Computed values

the aqueous cleavage of the Hf-O bond of Hf(OH)3-OAl(OH)2(H2O) (a cluster model of doped or mixed HfO2) by F⁻ (3 further explicit waters, etchant at 1 mol/L, a path on which the metal first binds the new group) was studied in LC-ωPBE-D3(BJ)/SMD//B3LYP-D4 (remark: this method missed its lab check; includes the metal's uptake of water; the metal may hold too few waters; forms with a further bridge, which can be much lower, were left out), where its G(TS2) − G(separated reactants) for the Hf–O bond-breaking step at 25 °C equals -38.3 kJ mol⁻¹.
Within ωB97M-V/C-PCM//B3LYP-D4, Ge-O bond breaking by HF(aq) in GeO2 modeled as a Ge(OH)3-OGe(OH)3 cluster (1 further explicit water, etchant at 1 mol/L, associative path) (remark: this method missed its lab check; in ωB97M-V/SMD it lies below a neighboring minimum, so is no barrier from that side) is found to have a relative free energy of the second transition structure (H transfer) at 25 °C, with the sum of the isolated reactants set to zero of 15.9 kJ mol⁻¹.
acid hydrolysis of the Si–N bond in the silicon nitride cluster model SiF3-N(SiH3)2 by H3O⁺ in aqueous solution (6 further explicit waters, etchant at 1 mol/L, associative path) was studied in r2SCAN-D4/SMD//B3LYP-D4 (remark: this method missed its lab check; in ωB97M-V/SMD it lies below a neighboring minimum, so is no barrier from that side; probably too high, as the hydronium must stay beside the bond), where its relative free energy of the second transition structure (H transfer) at 25 °C, with the sum of the isolated reactants set to zero equals 14.7 kJ mol⁻¹.
Within LC-ωPBE-D3(BJ)/SMD//B3LYP-D4, the aqueous-phase F⁻ + SiH3-SiH3 step cleaving the Si-Si bond (cluster representation of silicon) (4 further explicit waters, etchant at 1 mol/L, associative path) (remark: this method missed its lab check; no saddle was found, so a constrained structure stands in for it) is found to have a free energy of the second transition state (Si–Si bond breaking) with respect to the isolated reactants at 25 °C of 99.1 kJ mol⁻¹ and a free-energy change at 25 °C on going from the isolated reactants to the third transition state (formation of the Si-O bond) of 104.7 kJ mol⁻¹.
H3PO4-mediated Si–O bond hydrolysis in SiF3–OSiF3 (SiO2 cluster model) in water (3 further explicit waters, etchant at 1 mol/L, associative path) was studied in LC-ωPBE-D3(BJ)/SMD//B3LYP-D4 (remark: this method missed its lab check; in ωB97M-V/SMD it lies below a neighboring minimum, so is no barrier from that side), where its ΔG(TS2, 2 H transfers) vs. separated reactants at 25 °C equals -8.3 kJ mol⁻¹.
the aqueous cleavage of the Si-O bond of Si(OH)2-O in the ring Si(OH)2O(Si(OH)2O) (a cluster model of strained SiO2) by HF with H3O⁺ (3 further explicit waters, etchant at 1 mol/L, its parts already together, associative path) was studied in ωB97M-V/C-PCM//B3LYP-D4 (remark: this method missed its lab check; no saddle was found, so a constrained structure stands in for it; in ωB97M-V/SMD it lies below a neighboring minimum, so is no barrier from that side), where its G(TS2) − G(separated reactants) for the Si–O bond-breaking step at 25 °C equals -15.1 kJ mol⁻¹.
Within ωB97M-V/SMD//B3LYP-D4, the aqueous cleavage of the In-O bond of In(OH)2(H2O)-OIn(OH)2(H2O) (a cluster model of In2O3) by HO2⁻ (keeping its O-O bond) (3 further explicit waters, etchant at 1 mol/L, a path on which the metal first binds the new group) (remark: this method missed its lab check; in ωB97M-V/SMD it lies below a neighboring minimum, so is no barrier from that side; includes the metal's uptake of water; the metal may hold too few waters; forms with a further bridge, which can be much lower, were left out) is found to have a relative free energy of the second transition structure (H transfer) at 25 °C, with the sum of the isolated reactants set to zero of -72.8 kJ mol⁻¹.
Within PBE0-D3(BJ)/SMD//B3LYP-D4, Si–N scission in SiCN by F⁻(aq) with NH4⁺(aq) (cluster model: Si(CH3)3-NHSiH3) (3 further explicit waters, etchant at 1 mol/L, its parts already together, associative path) (remark: this method missed its lab check; in ωB97M-V/SMD it lies below a neighboring minimum, so is no barrier from that side) is found to have a G(TS2) − G(separated reactants) for the Si–N bond-breaking step at 25 °C of 43.8 kJ mol⁻¹.